Calculated properties

Crystal  Symmetry  System  measured  Theory  Remark  Result
Ca1 Cd2 P2  P-3m1, #164  pressurized to 3 GPa  -  PBE+D3  -  reciprocal of the direction-averaged inverse hole effective mass 0.197 mₑ
Al1 La2 O6 Sc1  I4/m, #87  +1.6% biaxial strain in (001), no Poisson relaxation  -  DFT-PBE  doubtful  reciprocal of the direction-averaged inverse hole effective mass 1.121 mₑ
Al3 N7 Sc2 Y2  Cm, #8  -  -  PW91  -  reciprocal of the direction-averaged inverse hole effective mass 0.469 mₑ
CsPbBrCl2 perovskite  P4/mmm, #123  -3% biaxial strain parallel to (100)  -  GLLB-SC  -  reciprocal of the direction-averaged inverse hole effective mass 0.187 mₑ
Ga1 In3 S2 Te2  P3m1, #156  +1.5% biaxial strain in (0001), no Poisson relaxation  -  DFT (r2SCAN)  -  reciprocal of the direction-averaged inverse hole effective mass 0.328 mₑ
SnO  Cmce  -  -  optB88-vdW  -  reciprocal of the direction-averaged inverse hole effective mass 0.994 mₑ
Hg1 Te4 Zn3  Amm2, #38  under uniaxial strain of -2% in the [010] direction  -  DFT-PBEsol  -  reciprocal of the direction-averaged inverse hole effective mass 0.119 mₑ; elastic strain energy 2.257 meV/atom; uniaxial stress (+ tensile, − compressive) -1.188 GPa
Ba1 Hf2 O6 Sr1  Fm-3m, #225  -  -  DFT-PBEsol  doubtful  reciprocal of the direction-averaged inverse hole effective mass 1.214 mₑ
39R-SiC  R3m, #160  +4.5% biaxial strain in (0001), no Poisson relaxation  unstrained SiC (alpha, wurtzite, P63mc): hole mass = 1 m_e (300 K)  GFN1-xTB (tight binding)  -  reciprocal of the direction-averaged inverse hole effective mass 0.767 mₑ
Ba2 Mo1 O6 Zn1  Fm-3m, #225  -  -  DFT (r2SCAN)  doubtful  reciprocal of the direction-averaged inverse hole effective mass 0.836 mₑ
Si2GeO6  C2  +0.8% biaxial strain in the (001) plane  -  DFT (r2SCAN)  doubtful  reciprocal of the direction-averaged inverse hole effective mass 3.251 mₑ
Cu2PbO2  C2/c  -  -  DFT-PBE  doubtful  reciprocal of the direction-averaged inverse hole effective mass 1.469 mₑ
Ca2BiTaO6  I4/m  -  -  DFT (LDA)  -  reciprocal of the direction-averaged inverse hole effective mass 0.486 mₑ
Al1 Ga5 P6  C222, #21  +1.2% biaxial strain parallel to (001)  -  GLLB-SC  -  reciprocal of the direction-averaged inverse hole effective mass 0.291 mₑ
Ge6 Si5 Sn1  C2, #5  -  -  GFN1-xTB (tight binding)  -  reciprocal of the direction-averaged inverse hole effective mass 0.176 mₑ; shear modulus (VRH average) 36.04 GPa; Hill-averaged Young's modulus 93.31 GPa; ν_VRH 0.294; Vickers hardness (empirical model) 5.442 GPa
Al1 Ga1 P2  P-4m2, #115  -  -  WC  -  reciprocal of the direction-averaged inverse hole effective mass 0.279 mₑ
Cd1 Hg1 Mg2 Te4  Cm, #8  +0.75% biaxial strain parallel to (001)  -  DFT-PBEsol  -  reciprocal of the direction-averaged inverse hole effective mass 0.221 mₑ; elastic strain energy 0.541 meV/atom; mean biaxial stress (tension positive) 0.356 GPa
Ba1 Hf3 O9 Sr2  Cmmm, #65  lattice fixed to that of BaSr2Ti3O9  -  DFT-PBE  -  reciprocal of the direction-averaged inverse hole effective mass 1.137 mₑ
rutile SnO2  -  -  -  GLLB-SC  -  reciprocal of the direction-averaged inverse hole effective mass 1.692 mₑ
NbVO5  Cm  -3.6% biaxial strain in the (001) plane, other dimensions held  -  DFT-PBEsol  doubtful  reciprocal of the direction-averaged inverse hole effective mass 1.956 mₑ
Hf1 O4 Si1  I41md, #109  -  -  DFT (r2SCAN)  -  reciprocal of the direction-averaged inverse hole effective mass 1.793 mₑ
Al2 Ga1 In1 O6  R3, #146  +1% biaxial strain parallel to (0001)  -  DFT-PBE  doubtful  reciprocal of the direction-averaged inverse hole effective mass 1.727 mₑ
MoSSe  P-6m2  +2.25% shear strain between [11-20] and [1-100]  -  PBE+D3(BJ)  -  reciprocal of the direction-averaged inverse hole effective mass 0.790 mₑ; elastic strain energy 2.353 meV/atom; τ 1.812 GPa
Cl1 Li1 O3  P21/m, #11  -  -  TPSS  doubtful  reciprocal of the direction-averaged inverse hole effective mass 2.896 mₑ